First-principles data

Compound & Space group & Functional & Result \\
\hline
La2Cu4ZnSn & P-3m1 & r2SCAN meta-GGA & Zn 3d electron count per atom (filled states) 10; barycentre of the filled part of the Zn 3d band referenced to the Fermi energy -7.34 eV; Sn 5s electron count per atom (filled states) 1.4; barycentre of the filled part of the Sn 5s band referenced to the Fermi energy -7.97 eV; Sn 5p electron count per atom (filled states) 3.3; barycentre of the filled part of the Sn 5p band referenced to the Fermi energy -2.79 eV \\
CeHo3S6 & P21/m & r2SCAN meta-GGA & Ce 5d electron count per atom (filled states) 1.7; Ce 4f electron count per atom (filled states) 1.2; occupied Ce 4f band center relative to the valence band maximum -0.23 eV; Ho 5d electron count per atom (filled states) 1.8; S 3p electron count per atom (filled states) 4.7; occupied S 3p band center relative to the valence band maximum -3.02 eV \\
Ag2SiAs2 & I-42d & r2SCAN meta-GGA & Ag 4d electron count per atom (filled states) 9.8; occupied Ag 4d band center relative to the valence band maximum -4.59 eV; Si 3p electron count per atom (filled states) 2.5; As 4s electron count per atom (filled states) 1.6; occupied As 4s band center relative to the valence band maximum -11.59 eV; As 4p electron count per atom (filled states) 3.9 \\
MnAs4 & C2/m & r2SCAN meta-GGA & Mn 3d electron count per atom (filled states) 5.5; barycentre of the filled part of the Mn 3d band referenced to the Fermi energy -3.37 eV; As 4s electron count per atom (filled states) 1.7; barycentre of the filled part of the As 4s band referenced to the Fermi energy -11.43 eV; As 4p electron count per atom (filled states) 3.4; barycentre of the filled part of the As 4p band referenced to the Fermi energy -3.94 eV \\
KNaCe2Br8 & P2/m & r²SCAN+U & K 3p electron count per atom (filled states) 6.0; occupied K 3p band center relative to the valence band maximum -12.60 eV; Ce 5d electron count per atom (filled states) 1.5; Ce 4f electron count per atom (filled states) 1.2; occupied Ce 4f band center relative to the valence band maximum -0.14 eV; Br 4p electron count per atom (filled states) 5.5 \\
LaCuAl2 & Cmcm & r2SCAN meta-GGA & Al 3p electron count per atom (filled states) 2.3; barycentre of the filled part of the Al 3p band referenced to the Fermi energy -2.30 eV \\
La3AcRu & C2/m & r2SCAN meta-GGA & La 5d electron count per atom (filled states) 2.1; barycentre of the filled part of the La 5d band referenced to the Fermi energy -1.35 eV; La 4f electron count per atom (filled states) 0.1; barycentre of the filled part of the La 4f band referenced to the Fermi energy -1.68 eV; Ac 6d electron count per atom (filled states) 2.2; barycentre of the filled part of the Ac 6d band referenced to the Fermi energy -1.16 eV \\
V2Rh3Zn & P4/mmm & r2SCAN meta-GGA & V 3d electron count per atom (filled states) 3.8; barycentre of the filled part of the V 3d band referenced to the Fermi energy -2.28 eV; Rh 4d electron count per atom (filled states) 8.4; barycentre of the filled part of the Rh 4d band referenced to the Fermi energy -3.06 eV; Zn 3d electron count per atom (filled states) 10; barycentre of the filled part of the Zn 3d band referenced to the Fermi energy -7.17 eV \\
LaNi2Zn & R-3m & r2SCAN meta-GGA & Zn 3d electron count per atom (filled states) 9.9; barycentre of the filled part of the Zn 3d band referenced to the Fermi energy -7.32 eV \\
CeScSb & I4/mmm & r²SCAN+rVV10 & Sb 5s electron count per atom (filled states) 1.5; barycentre of the filled part of the Sb 5s band referenced to the Fermi energy -9.79 eV; Sb 5p electron count per atom (filled states) 3.8; barycentre of the filled part of the Sb 5p band referenced to the Fermi energy -3.05 eV \\
Ca5(BO3)3F & Cm & r2SCAN meta-GGA & B 2p electron count per atom (filled states) 1.1; occupied B 2p band center relative to the valence band maximum -4.06 eV; O 2p electron count per atom (filled states) 5.1; occupied O 2p band center relative to the valence band maximum -2.40 eV; F 2p electron count per atom (filled states) 5.8; occupied F 2p band center relative to the valence band maximum -4.12 eV \\
ZrNbSe4 & P2/m & r²SCAN+rVV10 & Zr 4d electron count per atom (filled states) 2.8; Nb 4d electron count per atom (filled states) 4.0; Se 4p electron count per atom (filled states) 4.4; barycentre of the filled part of the Se 4p band referenced to the Fermi energy -3.28 eV \\